Simulation summary

When Al3Sc with an amorphous structure (melt-quenched, static structure) is calculated with PBEsol + Kubo-Greenwood (remark: the same calculation in r2SCAN missed its lab check on glasses; a learned potential made the glass), the ρ(T → 0) is 109 uOhm cm.
When anti-site disordering in Al3Li (Pm-3m) (S_LRO = 0.00, versus 1 for the ordered crystal and 0 for random site occupancy, static ions, orientational average) is calculated with LDA + Kubo-Greenwood on PBEsol geometries (remark: not checked against measurements), the residual (zero-temperature) resistivity is 26.2 uOhm cm.
When randomly placed Al vacancies in Al3Ta (I4/mmm) (D022 structure, 6.2 per 100 lattice sites, or 8% of the Al sites, atoms at rest, averaged over directions) is calculated with LDA + Kubo-Greenwood on PBEsol geometries (remark: not checked against measurements; unreliable and perhaps mostly an artifact, as the method gives even the perfect crystal a sizable resistivity; the host has few or slow carriers, so it may be off severalfold; spin-orbit coupling, which is left out, would probably raise it), the residual (zero-temperature) resistivity is 135 uOhm cm and the residual electrical resistivity normalized by defect concentration is 22 μΩ cm per % of sites.
When IrAl with an amorphous structure (melt-quenched, static structure) is calculated with LDA + Kubo-Greenwood on PBEsol geometries (remark: the same calculation in r2SCAN missed its lab check on glasses; a learned potential made the glass), the ρ(T → 0) is 199 uOhm cm.
We ran r2SCAN + Kubo-Greenwood on PBEsol geometries on randomly placed Si vacancies in HfSi2 (Cmcm) (5.9 per 100 lattice sites, or 9% of the Si sites, atoms at rest, averaged over directions) (remark: not checked against measurements) and found that its residual (zero-temperature) resistivity is 180 uOhm cm and its residual electrical resistivity normalized by defect concentration is 31 μΩ cm per % of sites.
When randomly distributed Cl_N substitutional defects in Mo2N (I4_1/amd) (6.2 defects per 100 lattice sites, i.e. 19% of the N sublattice, static lattice, directionally averaged) is calculated with PBEsol + Kubo-Greenwood (remark: not checked against measurements; the perfect host distorts too; even the perfect host changes shape in PBEsol, so it may not keep this structure; a cell changed shape, which a film might not allow; not fully relaxed), the residual (zero-temperature) resistivity is 115 uOhm cm and the residual electrical resistivity normalized by defect concentration is 18 μΩ cm per % of sites.
When randomly placed C atoms on N sites in TiN (Fm-3m) (12.0 per 100 lattice sites, or 24% of the N sites, atoms at rest, averaged over directions) is calculated with LDA + Kubo-Greenwood on PBEsol geometries (remark: not checked against measurements), the residual (zero-temperature) resistivity is 7.2 uOhm cm and the residual electrical resistivity normalized by defect concentration is 0.60 μΩ cm per % of sites.
We ran PBEsol + Kubo-Greenwood on randomly distributed B_Si substitutional defects in MoSi2 (I4/mmm) (3.2 defects per 100 lattice sites, i.e. 5% of the Si sublattice, static lattice, directionally averaged) (remark: not checked against measurements; over 15% unsure, as the sampled cells differ; the extrapolation to zero broadening is over 20% unsure; the cells have too few levels near the Fermi level for a sure extrapolation; may be somewhat high, as the method gives the perfect crystal a resistivity too; the host has few or slow carriers, so it may be off severalfold) and found that its residual (zero-temperature) resistivity is 19.0 uOhm cm and its residual electrical resistivity normalized by defect concentration is 6.0 μΩ cm per % of sites.
We ran r2SCAN + Kubo-Greenwood on PBEsol geometries on Ti36W54N10 with an amorphous structure (melt-quenched, static structure) (remark: this method missed its lab check on glasses; its elements have begun to separate, so it may depend on the cell's size; a learned potential made the glass) and found that its ρ(T → 0) is 149 uOhm cm.
We ran PBEsol + Kubo-Greenwood on randomly placed P atoms on Co sites in Co (P63/mmc) (12.0 per 100 lattice sites, begun with parallel moments, atoms at rest, averaged over directions, two spin channels in parallel) (remark: not checked against measurements; spin mixing could raise it) and found that its residual (zero-temperature) resistivity is 75.4 uOhm cm and its residual electrical resistivity normalized by defect concentration is 6.3 μΩ cm per % of sites.
We ran PBEsol + Kubo-Greenwood on vacancies created by randomly removing Al atoms in Al3Nb (I4/mmm) (12.0 point defects per 100 sites of the D0₂₂ lattice, corresponding to 16% of the aluminum sites, atomic motion neglected, mean over crystal directions) (remark: not checked against measurements; may be somewhat high, as the method gives the perfect crystal a resistivity too; the host has few or slow carriers, so it may be off severalfold; the lattice partly rebuilt itself on relaxing; a cell changed shape, which a film might not allow; not fully relaxed) and found that its residual (zero-temperature) resistivity is 241 uOhm cm and its residual electrical resistivity normalized by defect concentration is 20 μΩ cm per % of sites.
We ran r2SCAN + Kubo-Greenwood on PBEsol geometries on randomly placed Nb vacancies in NbSi2 (P6222) (3.2 per 100 lattice sites, or 10% of the Nb sites, atoms at rest, averaged over directions) (remark: not checked against measurements) and found that its residual (zero-temperature) resistivity is 170 uOhm cm and its residual electrical resistivity normalized by defect concentration is 54 μΩ cm per % of sites.
When CoSi with an amorphous structure (melt-quenched, static structure) is calculated with LDA + Kubo-Greenwood on PBEsol geometries (remark: the same calculation in r2SCAN missed its lab check on glasses; the true value may be far higher, owing to localization; a learned potential made the glass), the ρ(T → 0) is 275 uOhm cm.
We ran r2SCAN + Kubo-Greenwood on PBEsol geometries on vacancies created by randomly removing Zr atoms in Al3Zr (I4/mmm) (Al3Zr-type structure, defects on 48% of Zr positions, 12.0 per 100 lattice sites overall, static atoms, direction-averaged) (remark: not checked against measurements; a cell changed shape, which a film might not allow) and found that its residual (zero-temperature) resistivity is 146 uOhm cm and its residual electrical resistivity normalized by defect concentration is 12 μΩ cm per % of sites.
We ran PBEsol + Kubo-Greenwood on randomly placed Pt atoms on Si sites in PtSi (Pnma) (3.0 per 100 lattice sites, or 6% of the Si sites, atoms at rest, averaged over directions) (remark: not checked against measurements; the perfect host distorts too; part may come from the host's own distortion) and found that its residual (zero-temperature) resistivity is 47.0 uOhm cm and its residual electrical resistivity normalized by defect concentration is 16 μΩ cm per % of sites.
When randomly distributed Ti_Ta substitutional defects in Ta2N (P-3m1) (3.0 defects per 100 lattice sites, i.e. 5% of the Ta sublattice, static lattice, directionally averaged) is calculated with PBEsol + Kubo-Greenwood (remark: not checked against measurements; the extrapolation to zero broadening is over 20% unsure; may be somewhat high, as the method gives the perfect crystal a resistivity too), the residual (zero-temperature) resistivity is 3.7 uOhm cm and the residual electrical resistivity normalized by defect concentration is 1.2 μΩ cm per % of sites.
When randomly distributed Ni_Al substitutional defects in Al3Ni (Pnma) (6.2 defects per 100 lattice sites, i.e. 8% of the Al sublattice, static lattice, directionally averaged) is calculated with r2SCAN + Kubo-Greenwood on PBEsol geometries (remark: not checked against measurements; the lattice partly rebuilt itself on relaxing; a cell changed shape, which a film might not allow), the residual (zero-temperature) resistivity is 64.6 uOhm cm and the residual electrical resistivity normalized by defect concentration is 10 μΩ cm per % of sites.
When randomly placed Si atoms on W sites in W2N (I41/amd) (3.1 per 100 lattice sites, or 5% of the W sites, atoms at rest, averaged over directions) is calculated with PBEsol + Kubo-Greenwood (remark: not checked against measurements; many defects may have changed form on relaxing), the residual (zero-temperature) resistivity is 74.2 uOhm cm and the residual electrical resistivity normalized by defect concentration is 24 μΩ cm per % of sites.
When randomly distributed Lu_Al substitutional defects in Al2Lu (Fd-3m) (5.9 defects per 100 lattice sites, i.e. 9% of the Al sublattice, static lattice, directionally averaged) is calculated with LDA + Kubo-Greenwood on PBEsol geometries (remark: not checked against measurements), the residual (zero-temperature) resistivity is 127 uOhm cm and the residual electrical resistivity normalized by defect concentration is 22 μΩ cm per % of sites.
We ran r2SCAN + Kubo-Greenwood on PBEsol geometries on amorphous NiSi (melt-quenched, atoms at rest) (remark: this method missed its lab check on glasses; a learned potential made the glass) and found that its ρ(T → 0) is 171 uOhm cm.
When Ti5Si3 with an amorphous structure (melt-quenched, static structure) is calculated with LDA + Kubo-Greenwood on PBEsol geometries (remark: the same calculation in r2SCAN missed its lab check on glasses; a learned potential made the glass), the ρ(T → 0) is 196 uOhm cm.
We ran PBEsol + Kubo-Greenwood on randomly placed Si vacancies in Pd2Si (P-62m) (5.8 per 100 lattice sites, or 17% of the Si sites, atoms at rest, averaged over directions) (remark: not checked against measurements; part may come from the host's own distortion; many defects may have changed form on relaxing; a cell changed shape, which a film might not allow) and found that its residual (zero-temperature) resistivity is 72.2 uOhm cm and its residual electrical resistivity normalized by defect concentration is 12 μΩ cm per % of sites.
We ran r2SCAN + Kubo-Greenwood on PBEsol geometries on randomly placed Ti vacancies in Al3Ti (I4/mmm) (D022 structure, 3.1 per 100 lattice sites, or 12% of the Ti sites, atoms at rest, averaged over directions) (remark: not checked against measurements) and found that its residual (zero-temperature) resistivity is 106 uOhm cm and its residual electrical resistivity normalized by defect concentration is 34 μΩ cm per % of sites.
We ran PBEsol + Kubo-Greenwood on antisite disorder in RuSi (Pm-3m) (long-range order parameter 0.75, where 1 is ordered and 0 random, atoms at rest, averaged over directions) (remark: not checked against measurements; the true value may be far higher, owing to localization; the lattice partly rebuilt itself on relaxing; a cell changed shape, which a film might not allow; not fully relaxed) and found that its residual (zero-temperature) resistivity is 277 uOhm cm.